Computed values

rhombohedral NaIn$_2$NpBr$_6$ (space group R3) by r2SCAN+rVV10 -> m$_h$* (∥ c) 20 m_0
monoclinic CaMg$_3$Si$_4$O$_{12}$ (space group C2) by r2SCAN meta-GGA -> effective hole mass 13° away from the [10$\bar{1}$] direction 2.0 m_0, effective hole mass 21° away from the [101] direction 10 m_0, b-axis hole effective mass 37 m_0
hexagonal Ba$_3$Nb$_6$Si$_4$O$_{26}$ (space group P$\bar{6}$2m) by r2SCAN meta-GGA -> ab-plane hole mass 20 m_0, m$_h$* (∥ c) 3.6 m_0
monoclinic V$_3$O$_5$F$_3$ (space group Cc) by r2SCAN+U -> hole mass 10° off the bc-plane normal 1.9 m_0, hole effective mass m$_h$* at 10° from [001] 12 m_0
orthorhombic NaHgOsO$_4$ (space group Cmcm) by r2SCAN+rVV10 -> m$_h$* (∥ c) 13 m_0
tetragonal Cs$_2$NbSBr$_5$ (space group I4mm) by r2SCAN+rVV10 -> ab-plane hole mass 3.0 m_0, m$_h$* (∥ c) 1.1 m_0
monoclinic C$_{10}$H$_{10}$AuClN$_2$S$_2$ (space group C2/c) by r2SCAN+rVV10 -> hole effective mass along a 0.84 m_0
rhombohedral UHSBr (space group R3m) by r2SCAN+rVV10 -> ab-plane hole mass 6.5 m_0
trigonal SrMn$_2$Cl$_6$ (space group P$\bar{3}$1m) by r2SCAN+U+rVV10 -> ab-plane hole mass 2.5 m_0
YBi(BO3)2 (space group R-3) by r2SCAN meta-GGA -> ab-plane hole mass 2.1 m_0, m$_h$* (∥ c) 2.8 m_0
SrPb2(BO3)2 (space group P-3) by r2SCAN+rVV10 -> ab-plane hole mass 4.5 m_0, m$_h$* (∥ c) 3.4 m_0
UH₂Br (space group R-3m) by r2SCAN+rVV10 -> ab-plane hole mass 0.88 m_0
monoclinic Cs$_2$RbPaO$_4$ (space group P2/m) by r2SCAN meta-GGA -> effective hole mass 12° away from the [10$\bar{1}$] direction 1.0 m_0, effective hole mass 14° away from the [101] direction 4.6 m_0, b-axis hole effective mass 5.5 m_0
trigonal CsW$_3$Br$_3$Cl$_4$ (space group P$\bar{3}$1c) by r2SCAN+U+rVV10 -> ab-plane hole mass 19 m_0, m$_h$* (∥ c) 4.8 m_0
trigonal Na$_2$LaIrH$_8$ (space group P$\bar{3}$m1) by r2SCAN meta-GGA -> ab-plane hole mass 0.36 m_0
rhombohedral Li$_3$NpS$_3$ (space group R$\bar{3}$) by r2SCAN meta-GGA -> ab-plane hole mass 6.8 m_0, m$_h$* (∥ c) 12 m_0
tetragonal KFe$_2$S$_2$ (space group I4/mmm) by r2SCAN meta-GGA -> ab-plane hole mass 1.0 m_0, m$_h$* (∥ c) 16 m_0
Cu2WSe4 (space group I-42m) by r2SCAN+rVV10 -> ab-plane hole mass 0.81 m_0, m$_h$* (∥ c) 2.5 m_0
orthorhombic La$_3$BiO$_7$ (space group Cmcm) by r2SCAN meta-GGA -> hole effective mass along a 1.3 m_0, b-axis hole effective mass 3.4 m_0, m$_h$* (∥ c) 7.5 m_0
BSF (space group P21/m) by r2SCAN+rVV10 -> b-axis hole effective mass 0.19 m_0, hole effective mass m$_h$* at 5° from [100] 7.5 m_0, hole effective mass m$_h$* at 5° from the (001) normal 15 m_0
monoclinic Pb$_2$HgO$_2$IBr (space group Cm) by r2SCAN+rVV10 -> hole mass 15° off the bc-plane normal 0.71 m_0, hole effective mass m$_h$* at 15° from [001] 1.5 m_0, b-axis hole effective mass 2.8 m_0
monoclinic CsSnAs (space group C2/m) by r2SCAN+rVV10 -> hole effective mass m$_h$* at 9° from [100] 0.023 m_0, hole effective mass m$_h$* at 9° from the (001) normal 0.50 m_0, b-axis hole effective mass 0.72 m_0
triclinic BiMnNbO$_5$ (space group P$\bar{1}$) by r2SCAN+U -> hole mass 10° off the bc-plane normal 19 m_0, effective hole mass 9° away from the [011] direction 23 m_0
monoclinic Ni$_2$O(SO$_4$) (space group C2/m) by r2SCAN+U -> hole effective mass along a 1.1 m_0, b-axis hole effective mass 3.0 m_0
monoclinic PZT 50/50 (space group Cc) by r2SCAN meta-GGA -> hole effective mass m$_h$* at 4° from the (001) normal 0.47 m_0, b-axis hole effective mass 1.2 m_0, hole effective mass m$_h$* at 4° from [100] 1.2 m_0
Yb(OH)2Cl (space group Pnma) by r2SCAN+rVV10 -> m$_h$* (∥ c) 1.0 m_0, hole effective mass along a 3.9 m_0, b-axis hole effective mass 5.2 m_0
monoclinic CsMo$_2$O$_2$(PO$_4$)(P$_2$O$_7$) (space group P2/c) by r2SCAN+U -> m$_h$* (∥ c) 11 m_0, b-axis hole effective mass 19 m_0
monoclinic La$_2$WO$_6$ (space group P2/c) by r2SCAN meta-GGA -> b-axis hole effective mass 2.9 m_0, hole effective mass m$_h$* at 22° from [100] 7.1 m_0, effective hole mass 2° away from the [101] direction 12 m_0
CaCuN (space group C2/c) by r2SCAN meta-GGA -> hole mass 6° off the bc-plane normal 0.23 m_0, b-axis hole effective mass 3.4 m_0, hole effective mass m$_h$* at 6° from [001] 3.8 m_0
monoclinic InAlSe$_3$ (space group C2/m) by r2SCAN+rVV10 -> hole effective mass m$_h$* at 14° from [100] 0.69 m_0, hole effective mass m$_h$* at 14° from the (001) normal 3.7 m_0, b-axis hole effective mass 4.2 m_0
orthorhombic Sr$_2$InAlTe$_5$ (space group Cmc2$_1$) by r2SCAN+rVV10 -> m$_h$* (∥ c) 0.52 m_0, hole effective mass along a 1.8 m_0, b-axis hole effective mass 3.2 m_0
monoclinic CeMnO(AsO$_4$) (space group C2/c) by r2SCAN+U -> m$_h$* (∥ c) 25 m_0